DFT results

| Crystal | Symmetry | Case | Functional | Remark | Result |
|---|---|---|---|---|---|
| AlFe2Mn | F-43m, #216 | neutral missing Fe atom (next to 4 Al and 4 Fe), 32-site supercell | r2SCAN meta-GGA | doubtful: the cell may not be fully relaxed | net spin magnetisation per cell 18.21 Bohr magnetons; largest atomic spin magnetic moment 3.429 Bohr magnetons |
| AgScRb2F6 | R-3, #148 | Cd-on-Sc substitution, 1 of 4 replaced | GAM | - | net spin magnetisation per cell 0.998 Bohr magnetons; largest atomic spin magnetic moment 0.207 Bohr magnetons |
| ordered Sn1.5Si1.5N4 | C2, #5 | Al-on-Si substitution (site 2 of 2), 1 of 6 replaced | r2SCAN meta-GGA | - | net spin magnetisation per cell 0.999 Bohr magnetons; largest atomic spin magnetic moment 0.126 Bohr magnetons |
| ordered W0.5Mo0.5S1.5Se0.5 | P-3m1, #164 | P-on-Se substitution, 1 of 6 replaced | r2SCAN+D3(BJ) | doubtful | net spin magnetisation per cell 0.336 Bohr magnetons; largest atomic spin magnetic moment 0.061 Bohr magnetons |
| Zn4SeTe3 | P-43m | Sb substituting for Zn, 1 in 16 | HSE06 hybrid DFT | - | net spin magnetisation per cell 1 Bohr magnetons; largest atomic spin magnetic moment 0.320 Bohr magnetons |
| Ga2ZnS4 | P-42m, #111 | As-on-S substitution, 1 of 16 replaced | DFT-LDA | - | net spin magnetisation per cell 1 Bohr magnetons; largest atomic spin magnetic moment 0.607 Bohr magnetons |
| PbTlBr3 | Cmcm, #63 | Se-on-Br substitution (2-fold site), 1 of 18 replaced | r2SCAN meta-GGA | - | net spin magnetisation per cell 1 Bohr magnetons; largest atomic spin magnetic moment 0.746 Bohr magnetons |
| Ba2MnO3 | C2/c | F substituting for O (site 2 of 4), 1 in 12 | PBEsol+U | not the ground state | net spin magnetisation per cell 19 Bohr magnetons; largest atomic spin magnetic moment 4.463 Bohr magnetons |
| PbSrSe2 | P4/mmm, #123 | Bi-on-Pb substitution, 1 of 8 replaced | DFT-LDA | doubtful | net spin magnetisation per cell 0.249 Bohr magnetons; largest atomic spin magnetic moment 0.063 Bohr magnetons |
| CuBC4N4 | P-43m, #215 | Zr-on-Cu substitution, 1 of 4 replaced | r2SCAN meta-GGA | - | net spin magnetisation per cell 1 Bohr magnetons; largest atomic spin magnetic moment 0.317 Bohr magnetons |
| Mg2SiO4 | P-3m1, #164 | Pt-on-Mg substitution (site 2 of 2), 1 of 12 replaced | DFT (PBEsol) | - | net spin magnetisation per cell 2 Bohr magnetons; largest atomic spin magnetic moment 1.213 Bohr magnetons |
| MnCa2SbO6 | C2/m, #12 | neutral antisite Mn on the Ca sublattice, 40-site supercell | DFT (PBEsol) | not the ground state | net spin magnetisation per cell 21 Bohr magnetons; largest atomic spin magnetic moment 4.221 Bohr magnetons |
| MgZnSe2 | P3m1 | neutral Zn vacancy (site 3 of 3), 36-atom cell | r2SCAN meta-GGA | - | net spin magnetisation per cell 1.989 Bohr magnetons; largest atomic spin magnetic moment 0.319 Bohr magnetons |
| Hf4ZrSe10 | C2/m | neutral Hf vacancy (site 2 of 2), 45-atom cell | MS1 | doubtful: the moment doesn't fit the electron count, so bands are partly filled on this k-mesh | net spin magnetisation per cell 1.035 Bohr magnetons; largest atomic spin magnetic moment 0.190 Bohr magnetons |
| Cu3Fe4DyO12 | Im-3, #204 | Re-on-Fe substitution, 1 of 8 replaced | HSE06 hybrid DFT | doubtful | net spin magnetisation per cell 25 Bohr magnetons |
| Cs2SrMgBi2 | P-4m2 | neutral Cs vacancy, 24-atom cell | WC | doubtful | net spin magnetisation per cell 0.017 Bohr magnetons; largest atomic spin magnetic moment 0.002 Bohr magnetons |